[DFT (r2SCAN)] AgNiCaGe (No. 129): lightness (L*) = 79, redness (a*) = 1, CIE b* = 9, chroma C* = 9
[DFT (r2SCAN)] Sn3PtPdRhLa3 (No. 174): lightness (L*) = 75, redness (a*) = 2, CIE b* = 3, chroma C* = 3
[r2SCAN+rVV10] GaGe2Bi (I-42d): lightness (L*) = 71, redness (a*) = 2, CIE b* = -6, chroma C* = 6
[DFT (r2SCAN)] Ni3Si2 (No. 43): lightness (L*) = 77, redness (a*) = 2, CIE b* = 2, chroma C* = 3
[DFT (r2SCAN)] Zr2BS (R-3m): lightness (L*) = 71, redness (a*) = -1, CIE b* = -2, chroma C* = 2
[DFT (r2SCAN)] Y3Ni2Ge4 (C2/m): lightness (L*) = 72, redness (a*) = 2, CIE b* = -1, chroma C* = 2
[DFT (r2SCAN)] GaRh2Mg4Si (No. 187): lightness (L*) = 80, redness (a*) = 2, CIE b* = 0.00, chroma C* = 2
[DFT (r2SCAN)] SrIrAl (P4/nmm): lightness (L*) = 78, redness (a*) = 2, CIE b* = 0.00, chroma C* = 2
[DFT (r2SCAN)] Cu5Pd4Si (No. 2): lightness (L*) = 83, redness (a*) = 0.00, CIE b* = 6, chroma C* = 6
[DFT (r2SCAN)] CuRh (No. 166): lightness (L*) = 85, redness (a*) = 4, CIE b* = 2, chroma C* = 5
[DFT (r2SCAN)] Ba2PdAg (P4/mmm): lightness (L*) = 75, redness (a*) = 0.00, CIE b* = -2, chroma C* = 2
[DFT (r2SCAN)] Zr2Hf2Mg (No. 15): lightness (L*) = 80, redness (a*) = 0.00, CIE b* = 1, chroma C* = 1
[DFT (r2SCAN)] Ti2Ge3 (No. 64): lightness (L*) = 78, redness (a*) = 1, CIE b* = 1, chroma C* = 2
[DFT (r2SCAN)] Al5Co (No. 140): lightness (L*) = 80, redness (a*) = 2, CIE b* = -4, chroma C* = 4
[DFT (r2SCAN)] MoScGe (No. 129): lightness (L*) = 78, redness (a*) = 6, CIE b* = -4, chroma C* = 7
[DFT (r2SCAN)] AlCuY2 (No. 225): lightness (L*) = 74, redness (a*) = 3, CIE b* = 1, chroma C* = 3